First-principles data

PET-OMAD-S (machine-learned potential) predicts that Sr3Ag2Zn2Sb4 (P-3m1) has a formation energy of -0.62 eV/atom.

r²SCAN predicts that LaGaB$_2$O$_6$ (R$\bar{3}$) (with the lattice vectors of YGaB$_2$O$_6$) has a mean distance to the nearest neighbour of 1.520 Å and a mean distance from the La site to its 6 nearest neighbours of 2.390 Å.